Calculated properties

Task: estimate the PBE result for beta-BaCu$_{4}$S$_{3}$.
Answer: ΔE$_{f}$ -0.66 eV/atom

Task: estimate the r²SCAN result for PbOs$_{2}$O$_{6}$ (lead osmium oxide) in P$\bar{3}$1m.
Answer: ΔE$_{f}$ -1.16 eV/atom

Task: estimate the r²SCAN result for Sr$_{2}$PdGe$_{2}$O$_{7}$ in C2/c.
Answer: ΔE$_{f}$ -2.16 eV/atom

Q: What does PBE give for KCuH2 in I4/mcm?
A: The ΔE$_{f}$ is -0.03 eV/atom.

Task: estimate the r2SCANh result for MgScBS$_{4}$ in Pnma.
Answer: ΔE$_{f}$ -1.41 eV/atom

Q: What does PBE give for CsSn$_{2}$Cl$_{5}$ (cesium tin chloride) in I4/mcm?
A: The ΔE$_{f}$ is -1.34 eV/atom.

Task: estimate the r2SCAN+rVV10 result for Lu3SeSF5 in R3m.
Answer: ΔE$_{f}$ -3.65 eV/atom

Q: What does r²SCAN give for tetragonal Zn4CsSbAs2 in P4/mmm?
A: The ΔE$_{f}$ is -0.34 eV/atom.